{"formula": "orthorhombic Sr₂GeO₄", "sg": "Pna2₁", "xc": "DFT-r2SCAN", "electron DOS effective mass [mₑ]": 0.42, "N_C (300 K) [cm^-3]": 6.8e+18, "energy difference between the first and second conduction bands [eV]": 0.70, "m_h* [mₑ]": 8.3, "m_h* (DOS) [mₑ]": 12, "effective density of states in the valence band at 300 K [cm^-3]": 1.1e+21}